Computed values

- GdPt5Sb(11-20) [#148]: r²SCAN surface energy per unit area 1.4 J m⁻²
- SrAu2S2 [#141]: r²SCAN volume 24 Å³ per atom
- MnCo2Al4 [#166]: r²SCAN ΔHf -0.4 eV atom⁻¹
- AsSe2 [#5]: optB86b-vdW sliding energy barrier 2.69 meV/Å², interlayer slip barrier (harder-to-shear interface if there are two) 2.69 meV/Å²
- CrSiSe3 [#148]: r2SCAN+rVV10 volume 22 Å³ per atom
- Al4SiC4 [#62]: HSE06 electron complexity factor (HSE06) 2.5, HSE06 conduction-band effective mass in the light-mass direction 0.26 m_e, largest principal electron effective mass (HSE06) 0.54 m_e, minimum same-k energy spacing from the lowest conduction band to the next near the conduction band minimum in HSE06 0.00 eV, assured Fermi surface complexity factor for electrons from HSE06 1.3, assured DOS mass md* for electrons from HSE06 0.42 m_e
- MgSnP2 [I-42d], Li on Mg's site: the study of a defect (r2SCAN, against HSE06's band edges) E_form (mid-gap Fermi level, growth conditions favoring the defect) 0.76 eV
- MgCd2ZnS4 [I-42m], (001) surface: r2SCAN+rVV10 surface energy per unit area 0.8 J m⁻²